Calculated properties

formula, space group, case, functional, ΔEf(q = +3) with the Fermi energy at the VBM [eV], ΔEf(q = +2) with the Fermi energy at the VBM [eV], ΔEf(q = +1) with the Fermi energy at the VBM [eV], ΔEf(q = 0) with the Fermi energy at the VBM [eV], ΔEf(q = -1) with the Fermi energy at the VBM [eV], ΔEf(q = -2) with the Fermi energy at the VBM [eV]
wurtzite AlN, "P6_3mc, No. 186", "interstitial Ni (Ni_i), growth conditions most conducive to defect formation", r2SCAN with HSE06 band edges, 1.05, 0.58, 2.63, 5.35, 10.93, 17.07